DFT results

Compound	Symmetry	Case	Theory	Result
tetragonal LiSrBi	P4/nmm, No. 129	-	r2SCAN	bulk modulus 32 GPa
orthorhombic YBO2Se	Cmc21, No. 36	(100) surface plane, 8.4 Å film	SevenNet-0 (machine-learned potential)	surface energy 0.34 J/m2